Y10Sn4C3 (space group I4/mmm)
functional: DFT (r2SCAN)
number of 4d electrons per yttrium atom in filled states: 1.9
number of 5s electrons per tin atom in filled states: 1.4
Sn 5s-band center vs. EF (occupied states): -7.65 eV
number of 5p electrons per tin atom in filled states: 3.3
Sn 5p-band center vs. EF (occupied states): -2.27 eV
number of 2p electrons per carbon atom in filled states: 3.3

CaAgBi (space group P-62m)
functional: r²SCAN+rVV10
EFG Vzz (Ca): 1.01 ×10²¹ V/m²
calcium electric field gradient (EFG) asymmetry parameter: 0.21
size of the Ca NMR quadrupolar coupling CQ: 0.995 MHz
frequency of the uppermost Ca NQR line: 0.212 MHz
EFG Vzz (Ag): 1.61 ×10²¹ V/m²
silver electric field gradient (EFG) asymmetry parameter: 0.11

RbAsBr4 (space group Cmcm, No. 63)
functional: r²SCAN+rVV10
CBM effective mass: 0.16 m₀

CuAu6Sn (space group C2/m)
functional: DFT (r2SCAN)
number of 5p electrons per tin atom in filled states: 2.9
Sn 5p-band center vs. EF (occupied states): -4.15 eV